First-principles data

| crystal | space group | method | mixing energy relative to GeSi3C3Sn and GePb3C3Sn in the Pmm2 structure [meV per atom] |
|---|---|---|---|
| GePb2SiC3Sn | Pmm2, orthorhombic | LDA | 56.50 |